Relaxed structures from a DFT study of Al(CH3)Cl2 adsorbed on Al-terminated Ni2Al3(10-11)

They can include metastable forms and reference structures, such as a clean host or a free molecule. Learned potentials proposed many of the starting structures, and made any amorphous part.

A slab (Al61CCl2H3Ni30), relaxed in rev-vdW-DF2 with the first 50 atoms held:
97
Lattice="11.7163 0 0 -5.5533 10.3166 0 0 0 27.5" pbc="T T F"
Al 5.361 1.13 6
Al 1.908 3.193 6
Al -1.546 5.256 6
Al 6.716 7.32 6
Al 3.262 9.383 6
Al 2.685 0.572 6.108
Al 8.154 1.882 6.054
Al -0.769 2.635 6.108
Al 4.7 3.946 6.054
Al 7.493 4.698 6.108
Al 1.246 6.009 6.054
Al 4.039 6.762 6.108
Al -2.208 8.072 6.054
Al 0.585 8.825 6.108
Al 6.055 10.136 6.054
Ni 9.837 0.777 7.418
Ni 6.383 2.841 7.418
Ni 2.929 4.904 7.418
Ni -0.524 6.967 7.418
Ni -3.978 9.031 7.418
Ni 7.162 0.221 7.528
Ni 3.708 2.284 7.528
Ni 0.254 4.348 7.528
Ni -3.2 6.411 7.528
Ni 5.063 8.474 7.528
Al 2.598 0.427 8.839
Al -0.856 2.49 8.839
Al 7.407 4.553 8.839
Al 3.953 6.617 8.839
Al 0.499 8.68 8.839
Al 5.391 1.179 8.892
Al 8.184 1.932 8.946
Al 1.937 3.243 8.892
Al 4.73 3.995 8.946
Al -1.517 5.306 8.892
Al 1.276 6.059 8.946
Al 6.746 7.369 8.892
Al -2.178 8.122 8.946
Al 3.292 9.433 8.892
Al 6.085 10.185 8.946
Ni 7.074 0.074 10.257
Ni 3.62 2.138 10.257
Ni 0.166 4.201 10.257
Ni -3.287 6.264 10.257
Ni 4.975 8.328 10.257
Ni 0.945 1.582 10.366
Ni 9.207 3.645 10.366
Ni 5.753 5.708 10.366
Ni 2.299 7.771 10.366
Ni -1.155 9.835 10.366
Al 8.104 1.798 11.639
Al 4.641 3.876 11.642
Al 6.022 10.05 11.642
Al 2.613 0.443 11.713
Al -0.836 2.52 11.714
Al 7.424 4.585 11.714
Al -1.487 5.356 11.735
Al 1.18 5.922 11.685
Al 3.96 6.637 11.713
Al -2.253 7.973 11.685
Al 5.407 1.236 11.752
Al 1.968 3.286 11.765
Al 6.769 7.417 11.765
Al 0.523 8.721 11.756
Al 3.334 9.473 11.752
Ni 0.833 1.401 13.194
Ni 9.088 3.446 13.188
Ni 5.647 5.524 13.194
Ni 2.199 7.598 13.189
Ni -1.26 9.664 13.189
Ni 9.911 0.864 13.254
Ni 6.425 2.946 13.254
Ni 2.941 5.016 13.304
Ni -0.476 7.049 13.27
Ni -3.886 9.094 13.304
Al 5.352 1.127 14.438
Al 7.974 1.58 14.399
Al 4.505 3.673 14.406
Al -1.551 5.249 14.385
Al 3.264 9.373 14.438
Al 5.907 9.835 14.405
Al 2.73 0.675 14.453
Al -0.751 2.699 14.477
Al 1.829 3.228 14.453
Al 7.541 4.745 14.477
Al 4.109 6.85 14.453
Al 6.783 7.267 14.452
Al 1.129 5.893 14.635
Al -2.254 7.914 14.635
Al 0.615 8.875 14.575
Cl 1.145 6.138 17.003
Cl -2.046 8.043 17.003
Al 0.3 8.348 17.039
C 0.714 9.041 18.823
H 1.802 9.134 18.961
H 0.271 10.039 18.965
H 0.327 8.383 19.616

A slab (Al61CCl2H3Ni30), relaxed in rev-vdW-DF2 with the first 50 atoms held:
97
Lattice="11.7163 0 0 -5.5533 10.3166 0 0 0 27.5" pbc="T T F"
Al 5.361 1.13 6
Al 1.908 3.193 6
Al -1.546 5.256 6
Al 6.716 7.32 6
Al 3.262 9.383 6
Al 2.685 0.572 6.108
Al 8.154 1.882 6.054
Al -0.769 2.635 6.108
Al 4.7 3.946 6.054
Al 7.493 4.698 6.108
Al 1.246 6.009 6.054
Al 4.039 6.762 6.108
Al -2.208 8.072 6.054
Al 0.585 8.825 6.108
Al 6.055 10.136 6.054
Ni 9.837 0.777 7.418
Ni 6.383 2.841 7.418
Ni 2.929 4.904 7.418
Ni -0.524 6.967 7.418
Ni -3.978 9.031 7.418
Ni 7.162 0.221 7.528
Ni 3.708 2.284 7.528
Ni 0.254 4.348 7.528
Ni -3.2 6.411 7.528
Ni 5.063 8.474 7.528
Al 2.598 0.427 8.839
Al -0.856 2.49 8.839
Al 7.407 4.553 8.839
Al 3.953 6.617 8.839
Al 0.499 8.68 8.839
Al 5.391 1.179 8.892
Al 8.184 1.932 8.946
Al 1.937 3.243 8.892
Al 4.73 3.995 8.946
Al -1.517 5.306 8.892
Al 1.276 6.059 8.946
Al 6.746 7.369 8.892
Al -2.178 8.122 8.946
Al 3.292 9.433 8.892
Al 6.085 10.185 8.946
Ni 7.074 0.074 10.257
Ni 3.62 2.138 10.257
Ni 0.166 4.201 10.257
Ni -3.287 6.264 10.257
Ni 4.975 8.328 10.257
Ni 0.945 1.582 10.366
Ni 9.207 3.645 10.366
Ni 5.753 5.708 10.366
Ni 2.299 7.771 10.366
Ni -1.155 9.835 10.366
Al 8.107 1.798 11.641
Al 4.646 3.87 11.63
Al 1.195 5.923 11.627
Al -2.248 7.988 11.63
Al 6.003 10.054 11.641
Al 2.616 0.441 11.707
Al -0.845 2.509 11.712
Al 7.41 4.576 11.707
Al 3.974 6.648 11.733
Al 0.517 8.713 11.733
Al 5.407 1.234 11.753
Al 1.958 3.276 11.763
Al -1.498 5.34 11.764
Al 6.787 7.409 11.754
Al 3.316 9.473 11.792
Ni 9.887 0.861 13.25
Ni 0.844 1.395 13.198
Ni 6.438 2.928 13.242
Ni 9.09 3.468 13.198
Ni 2.971 4.964 13.232
Ni 5.609 5.514 13.238
Ni -0.491 7.032 13.232
Ni 2.187 7.582 13.198
Ni -3.927 9.12 13.242
Ni -1.258 9.616 13.238
Al 5.428 1.06 14.433
Al 8.007 1.628 14.426
Al 4.513 3.603 14.386
Al 1.077 5.725 14.38
Al 6.623 7.345 14.433
Al -2.421 7.745 14.386
Al 5.901 9.886 14.426
Al 2.756 0.65 14.451
Al -0.748 2.671 14.473
Al 1.878 3.175 14.469
Al 7.529 4.799 14.451
Al -1.549 5.222 14.469
Al 3.262 9.381 14.534
Al 3.984 6.726 14.579
Al 0.581 8.76 14.579
Cl 3.611 6.481 16.917
Cl 0.544 8.315 16.917
Al 2.879 8.739 16.98
C 3.275 9.396 18.782
H 8.389 0.076 18.942
H 4.361 9.476 18.941
H 2.869 8.72 19.551

A slab (Al61CCl2H3Ni30), relaxed in rev-vdW-DF2 with the first 50 atoms held:
97
Lattice="11.7163 0 0 -5.5533 10.3166 0 0 0 27.5" pbc="T T F"
Al 5.361 1.13 6
Al 1.908 3.193 6
Al -1.546 5.256 6
Al 6.716 7.32 6
Al 3.262 9.383 6
Al 2.685 0.572 6.108
Al 8.154 1.882 6.054
Al -0.769 2.635 6.108
Al 4.7 3.946 6.054
Al 7.493 4.698 6.108
Al 1.246 6.009 6.054
Al 4.039 6.762 6.108
Al -2.208 8.072 6.054
Al 0.585 8.825 6.108
Al 6.055 10.136 6.054
Ni 9.837 0.777 7.418
Ni 6.383 2.841 7.418
Ni 2.929 4.904 7.418
Ni -0.524 6.967 7.418
Ni -3.978 9.031 7.418
Ni 7.162 0.221 7.528
Ni 3.708 2.284 7.528
Ni 0.254 4.348 7.528
Ni -3.2 6.411 7.528
Ni 5.063 8.474 7.528
Al 2.598 0.427 8.839
Al -0.856 2.49 8.839
Al 7.407 4.553 8.839
Al 3.953 6.617 8.839
Al 0.499 8.68 8.839
Al 5.391 1.179 8.892
Al 8.184 1.932 8.946
Al 1.937 3.243 8.892
Al 4.73 3.995 8.946
Al -1.517 5.306 8.892
Al 1.276 6.059 8.946
Al 6.746 7.369 8.892
Al -2.178 8.122 8.946
Al 3.292 9.433 8.892
Al 6.085 10.185 8.946
Ni 7.074 0.074 10.257
Ni 3.62 2.138 10.257
Ni 0.166 4.201 10.257
Ni -3.287 6.264 10.257
Ni 4.975 8.328 10.257
Ni 0.945 1.582 10.366
Ni 9.207 3.645 10.366
Ni 5.753 5.708 10.366
Ni 2.299 7.771 10.366
Ni -1.155 9.835 10.366
Al 8.105 1.793 11.63
Al 4.654 3.866 11.643
Al -2.259 7.986 11.64
Al 5.998 10.061 11.649
Al 2.601 0.437 11.696
Al 7.425 4.582 11.71
Al -1.495 5.366 11.729
Al 1.198 5.912 11.674
Al 3.962 6.627 11.716
Al 0.507 8.689 11.696
Al 5.415 1.216 11.776
Al -0.82 2.549 11.764
Al 1.983 3.286 11.762
Al 6.766 7.415 11.769
Al 3.311 9.465 11.769
Ni 0.836 1.424 13.225
Ni 9.095 3.45 13.155
Ni 5.662 5.527 13.195
Ni 2.192 7.593 13.2
Ni -1.264 9.648 13.178
Ni 9.873 0.846 13.25
Ni 6.434 2.926 13.254
Ni 2.955 4.994 13.31
Ni -0.454 7.042 13.255
Ni -3.925 9.108 13.272
Al 2.736 0.643 14.418
Al 7.983 1.612 14.415
Al 4.533 3.675 14.399
Al -1.518 5.2 14.392
Al -2.35 7.774 14.406
Al 0.623 8.915 14.442
Al 5.904 9.879 14.433
Al 5.327 1.128 14.484
Al 1.858 3.205 14.511
Al 7.561 4.75 14.461
Al 4.091 6.816 14.468
Al 6.722 7.292 14.471
Al 3.259 9.357 14.469
Al -0.84 2.599 14.606
Al 1.138 5.867 14.585
Al -0.137 3.848 16.86
Cl 0.896 6.016 16.93
Cl 1.916 2.837 17.01
C -1.132 3.805 18.546
H -1.991 4.494 18.508
H 10.195 2.795 18.746
H -0.494 4.103 19.393

A slab (Al61CCl2H3Ni30), relaxed in rev-vdW-DF2 with the first 50 atoms held:
97
Lattice="11.7163 0 0 -5.5533 10.3166 0 0 0 27.5" pbc="T T F"
Al 5.361 1.13 6
Al 1.908 3.193 6
Al -1.546 5.256 6
Al 6.716 7.32 6
Al 3.262 9.383 6
Al 2.685 0.572 6.108
Al 8.154 1.882 6.054
Al -0.769 2.635 6.108
Al 4.7 3.946 6.054
Al 7.493 4.698 6.108
Al 1.246 6.009 6.054
Al 4.039 6.762 6.108
Al -2.208 8.072 6.054
Al 0.585 8.825 6.108
Al 6.055 10.136 6.054
Ni 9.837 0.777 7.418
Ni 6.383 2.841 7.418
Ni 2.929 4.904 7.418
Ni -0.524 6.967 7.418
Ni -3.978 9.031 7.418
Ni 7.162 0.221 7.528
Ni 3.708 2.284 7.528
Ni 0.254 4.348 7.528
Ni -3.2 6.411 7.528
Ni 5.063 8.474 7.528
Al 2.598 0.427 8.839
Al -0.856 2.49 8.839
Al 7.407 4.553 8.839
Al 3.953 6.617 8.839
Al 0.499 8.68 8.839
Al 5.391 1.179 8.892
Al 8.184 1.932 8.946
Al 1.937 3.243 8.892
Al 4.73 3.995 8.946
Al -1.517 5.306 8.892
Al 1.276 6.059 8.946
Al 6.746 7.369 8.892
Al -2.178 8.122 8.946
Al 3.292 9.433 8.892
Al 6.085 10.185 8.946
Ni 7.074 0.074 10.257
Ni 3.62 2.138 10.257
Ni 0.166 4.201 10.257
Ni -3.287 6.264 10.257
Ni 4.975 8.328 10.257
Ni 0.945 1.582 10.366
Ni 9.207 3.645 10.366
Ni 5.753 5.708 10.366
Ni 2.299 7.771 10.366
Ni -1.155 9.835 10.366
Al 8.099 1.805 11.634
Al 1.2 5.923 11.635
Al -2.268 7.991 11.64
Al 6.022 10.044 11.644
Al 2.616 0.456 11.736
Al 5.425 1.217 11.748
Al -0.84 2.504 11.696
Al 4.634 3.845 11.677
Al 7.406 4.552 11.679
Al 3.955 6.636 11.711
Al 0.51 8.699 11.704
Al 3.32 9.495 11.733
Al 1.953 3.287 11.768
Al -1.494 5.345 11.773
Al 6.766 7.391 11.825
Ni 9.887 0.894 13.241
Ni 0.841 1.387 13.219
Ni 6.412 2.932 13.246
Ni 9.109 3.457 13.189
Ni 5.633 5.545 13.164
Ni 2.179 7.585 13.193
Ni -1.264 9.648 13.187
Ni 3.015 4.966 13.289
Ni -0.466 7.048 13.258
Ni -3.941 9.089 13.294
Al 5.283 1.157 14.428
Al 7.96 1.613 14.393
Al -0.678 2.745 14.438
Al 7.543 4.777 14.397
Al 1.08 5.68 14.387
Al -2.359 7.792 14.415
Al 3.245 9.395 14.399
Al 5.849 9.836 14.405
Al 2.692 0.551 14.52
Al 2.02 3.121 14.456
Al -1.564 5.247 14.478
Al 4.02 6.822 14.518
Al 0.626 8.914 14.454
Al 4.671 3.817 14.615
Al 6.693 7.285 14.633
Cl 5.493 4.138 16.873
Cl 3.624 6.873 16.89
Al 5.936 6.466 16.992
C 6.551 6.776 18.826
H 7.557 6.355 18.98
H 6.607 7.855 19.036
H 5.872 6.319 19.561

A slab (Al61CCl2H3Ni30), relaxed in rev-vdW-DF2 with the first 50 atoms held:
97
Lattice="11.7163 0 0 -5.5533 10.3166 0 0 0 27.5" pbc="T T F"
Al 5.361 1.13 6
Al 1.908 3.193 6
Al -1.546 5.256 6
Al 6.716 7.32 6
Al 3.262 9.383 6
Al 2.685 0.572 6.108
Al 8.154 1.882 6.054
Al -0.769 2.635 6.108
Al 4.7 3.946 6.054
Al 7.493 4.698 6.108
Al 1.246 6.009 6.054
Al 4.039 6.762 6.108
Al -2.208 8.072 6.054
Al 0.585 8.825 6.108
Al 6.055 10.136 6.054
Ni 9.837 0.777 7.418
Ni 6.383 2.841 7.418
Ni 2.929 4.904 7.418
Ni -0.524 6.967 7.418
Ni -3.978 9.031 7.418
Ni 7.162 0.221 7.528
Ni 3.708 2.284 7.528
Ni 0.254 4.348 7.528
Ni -3.2 6.411 7.528
Ni 5.063 8.474 7.528
Al 2.598 0.427 8.839
Al -0.856 2.49 8.839
Al 7.407 4.553 8.839
Al 3.953 6.617 8.839
Al 0.499 8.68 8.839
Al 5.391 1.179 8.892
Al 8.184 1.932 8.946
Al 1.937 3.243 8.892
Al 4.73 3.995 8.946
Al -1.517 5.306 8.892
Al 1.276 6.059 8.946
Al 6.746 7.369 8.892
Al -2.178 8.122 8.946
Al 3.292 9.433 8.892
Al 6.085 10.185 8.946
Ni 7.074 0.074 10.257
Ni 3.62 2.138 10.257
Ni 0.166 4.201 10.257
Ni -3.287 6.264 10.257
Ni 4.975 8.328 10.257
Ni 0.945 1.582 10.366
Ni 9.207 3.645 10.366
Ni 5.753 5.708 10.366
Ni 2.299 7.771 10.366
Ni -1.155 9.835 10.366
Al 4.658 3.859 11.64
Al 1.193 5.924 11.634
Al -2.257 7.981 11.641
Al 6.007 10.057 11.636
Al 2.608 0.444 11.708
Al 8.093 1.795 11.675
Al -0.847 2.508 11.705
Al 7.416 4.567 11.713
Al 3.957 6.638 11.704
Al 0.521 8.708 11.727
Al 3.345 9.482 11.72
Al 5.408 1.226 11.788
Al 1.96 3.283 11.77
Al -1.494 5.339 11.772
Al 6.767 7.407 11.769
Ni 0.839 1.391 13.192
Ni 9.096 3.461 13.215
Ni 5.636 5.544 13.179
Ni 2.163 7.573 13.204
Ni -1.254 9.638 13.191
Ni 9.878 0.891 13.257
Ni 6.453 2.911 13.274
Ni 2.989 4.984 13.256
Ni -0.482 7.044 13.258
Ni -3.951 9.111 13.265
Al 4.574 3.7 14.416
Al 1.069 5.691 14.396
Al 4.067 6.869 14.447
Al -2.376 7.814 14.414
Al 3.169 9.424 14.356
Al 5.841 9.851 14.4
Al 2.721 0.601 14.46
Al 5.345 1.112 14.516
Al -0.702 2.719 14.452
Al 1.95 3.144 14.468
Al 7.5 4.753 14.47
Al -1.581 5.249 14.474
Al 6.695 7.3 14.477
Al 8.041 1.69 14.602
Al 0.577 8.821 14.573
Al 5.918 0.714 16.976
Cl 8.077 1.705 16.993
Cl 0.581 8.664 16.952
C 5.19 1.121 18.749
H 4.198 0.66 18.879
H 5.079 2.207 18.886
H 5.847 0.744 19.548
